Computed values

CsRbSbF5 in Amm2 (+0.8% biaxial strain in the (100) plane) was studied in r2SCAN, where its static dielectric constant equals 7.3.
Within r2SCAN, Pb3SnO6 in R-3 (-1% uniaxial strain along [11-20]) is found to have a static dielectric constant of 62.1.
Be3CdSeTe3 in R3m, #160 (on the lattice of Be3ZnSeTe3) was studied in r2SCAN, where its static dielectric constant equals 9.2.
Be2Al2Si2P5N in P1, #1 (-3.6% uniaxial strain along [100], other dimensions held) was studied in r2SCAN (remark: doubtful), where its static dielectric constant equals 11.3.
Ag2B2Te2SSe in C2, #5 was studied in PBEsol (remark: doubtful), where its static dielectric constant equals 13.0.
Within r2SCAN, CdHfO3 in R-3, #148 is found to have a static dielectric constant of 15.2.
Within PBEsol, Ag4TiTe4 in I-42m, #121 (remark: doubtful) is found to have a static dielectric constant of 12.2.
Al7P4As3 in R3, #146 was studied in r2SCAN, where its static dielectric constant equals 9.8.
Within PBEsol, AgNaSn2I6 in R3 is found to have a static dielectric constant of 28.3.
Within r2SCAN, Ba2CaF6 in Immm is found to have a static dielectric constant of 8.9.
Within PBEsol, HgMg4S5 in I-4m2 is found to have a static dielectric constant of 8.7.
Sr3AsBr3 in Pm-3m, #221 was studied in r2SCAN, where its static dielectric constant equals 9.3.